Compound, Space group, Case, Method, Remark, Result, experiment
BaCuSn₃, I4mm, -, MS1, -, DOS within ~0.2 eV of EF 0.265 states/eV per atom, -
LaPtSi₂, Cmcm, -, HSE12s, -, calculated E_gap 0.00 eV, -
In₂Ga₂SeTe₃, R3m, -3.6% biaxial strain in the (0001) plane, DFT (r2SCAN), -, unit-cell edge length a 4.078 angstrom; c 42.78 angstrom; mass density 6.717 g/cm³; mean nearest-neighbour distance 2.919 angstrom; smallest first-neighbour distance of indium 2.818 angstrom; maximum first-shell In–neighbour separation r_max 3.064 angstrom, -
Ti₂MoTe₆, P6̄m2, -, rev-vdW-DF2, -, volume per atom 27.2 Å³ per atom, -
MgZn₃S₄, P4̄3m, -, PET-MAD-S 1.6+D3(BJ) (machine-learned potential), -, polycrystalline shear modulus in the Voigt-Reuss-Hill approximation 29.45 GPa; VRH-averaged elastic modulus E 77.87 GPa; second-order elastic constant C11 96.19 GPa; second-order elastic constant C12 61.41 GPa; second-order elastic constant C44 41.91 GPa; Poisson's ratio (Voigt–Reuss–Hill average) 0.322, -
LiHfIrGe, F-43m, -, hybrid DFT (HSE06), -, bulk modulus 169 GPa, -
CrNiSi, Pnma, spins up-down-up-down, DFT-LDA, doubtful: it includes the strain energy of another functional's geometry, energy relative to the ferromagnetically initialized state 43.86 meV per Cr atom, -
AgIn₈, I4/mmm, at 2 GPa, DFT (PBEsol), -, DOS within ~0.2 eV of EF 0.421 states/eV per atom, -
In2AgAu3Sn3, P3m1, -, DFT (r2SCAN), -, calculated E_gap 0.00 eV, -
PdNi₂AuIn₆, Pm, -, SevenNet-0 (machine-learned potential), -, bulk modulus 81 GPa, -
Ir7Pd2, P-31m, on the lattice of Ir7Ni2, DFT (PBEsol), -, DOS within ~0.2 eV of EF 1.053 states/eV per atom, -
3R-silver indium oxide, -, -1% biaxial strain in the (11-20) plane, DFT-LDA, -, calculated E_gap 0.29 eV, "unstrained AgInO2 (α, delafossite, R-3m): band gap 1.9 eV"
MgHf4N5, Immm, -, HISS, -, calculated E_gap 0.00 eV, -
HfVSeTe3, Pm, -, rVV10, -, DOS within ~0.2 eV of EF 0.496 states/eV per atom; spin polarization around the Fermi energy 62.42 %; polycrystalline shear modulus in the Voigt-Reuss-Hill approximation 18.19 GPa; VRH-averaged elastic modulus E 46.29 GPa; largest atomic spin magnetic moment 1.500 μ_B; Poisson's ratio (Voigt–Reuss–Hill average) 0.272, -
C₆H₈I₄Hg₂N₂, P1̄, -, r²SCAN+D4, -, frequency of the lowest Γ-point optical mode (negative values denote imaginary frequencies) 15.34 cm^-1; ⟨ε∞⟩ 3.700; zero-frequency electronic refractive index (directional average) 1.924, -
C₁₂H₂₈NiP₂Se₄, P2₁/c, at 3 GPa, hybrid DFT (HSE06), -, calculated E_gap 2.95 eV, -
Ca₂NbO₃, C2/m, -, PBEsol+DMFT, -, maximum long-time d-shell magnetic moment in the paramagnetic phase 1.459 μ_B; largest equal-time local magnetic moment of any d shell 2.057 μ_B, -
Nb₃WAl₂B₂, P3m1, -, DFT (PBEsol), -, second-order elastic constant C33 277.9 GPa; second-order elastic constant C44 144.7 GPa; Poisson's ratio (Voigt–Reuss–Hill average) 0.231; longitudinal wave velocity of the polycrystalline aggregate 6.508 km s⁻¹; aggregate shear-wave velocity VS 3.847 km s⁻¹; θD from elastic constants 519.0 K, -
Hg2MgSTe2, I-4m2, -, PET-MAD-S 1.6 (machine-learned potential), -, frequency of the lowest Γ-point optical mode (negative values denote imaginary frequencies) 20.09 cm^-1, -
K6AsBi, P-6m2, -0.5% biaxial strain in the (10-10) plane, WC, -, strain energy 0.170 meV per atom; average in-plane stress (tensile positive) -0.139 GPa, -
C₈O₄Se₂, Pnnm, at 0.5 GPa, r²SCAN+D3(BJ), -, calculated E_gap 1.39 eV, -
δ-Al₃Ni₂, -, +4.5% shear strain between [1-100] and [11-20], EAM (force field), -, strain energy 3.888 meV per atom; tangential stress 2.049 GPa, -
SrSbAsO₆, P3̄1c, -, DFT (PBEsol), -, ⟨ε∞⟩ 3.526; photon energy at which the absorption coefficient reaches 10 μm⁻¹ 4.157 eV; reflectivity R(λ = 589 nm) 11.18 %; refractive index at a wavelength of 589 nm 2.005; imaginary refractive index (589 nm) 0.000; refractive index at a wavelength of 193 nm 1.929, -
TiMnCo₄Si₂, P4/nmm, -, SevenNet-0 (machine-learned potential), -, formation energy per atom -0.58 eV atom⁻¹, -
Ta₂W₃N₅, Amm2, at 5 GPa, DFT (PBEsol), -, calculated E_gap 0.00 eV, -
ScAuHg, P4/mmm, on the lattice of ScAuAg, DFT (PBEsol), -, bulk modulus 153 GPa, -
NbW5Mo2, I4/mmm, -, HISS, -, DOS within ~0.4 eV of EF 0.292 states/eV per atom, -
CsKSeF₆, P312, -, DD-RSH-CAM, -, photon energy at which the absorption coefficient reaches 10 μm⁻¹ 8.952 eV; reflectivity R(λ = 589 nm) 2.885 %; refractive index at a wavelength of 589 nm 1.409; imaginary refractive index (589 nm) 0.000; refractive index at a wavelength of 193 nm 1.513; imaginary refractive index (193 nm) 0.000, -
Sr6TaSe8, Fm-3m, -, SevenNet-0 (machine-learned potential), -, polycrystalline shear modulus in the Voigt-Reuss-Hill approximation 16.51 GPa; VRH-averaged elastic modulus E 42.32 GPa; second-order elastic constant C11 67.22 GPa; second-order elastic constant C12 14.90 GPa; second-order elastic constant C44 12.02 GPa; Poisson's ratio (Voigt–Reuss–Hill average) 0.282, -
Sc₄In₃Se, Cmmm, -, DFT (PBEsol), -, DOS within ~0.2 eV of EF 0.645 states/eV per atom, -
Y₄Co₄Ga, C2/m, -, hybrid DFT (HSE06), doubtful: it relaxed to a cell whose proportions differ from the given one's by over 8%, formation energy per atom 0.00 eV atom⁻¹, -
Sc₄ZrS, C2/c, at 0.5 GPa, PET-MAD-S 1.6 (machine-learned potential), -, volume per atom 23.1 Å³ per atom, -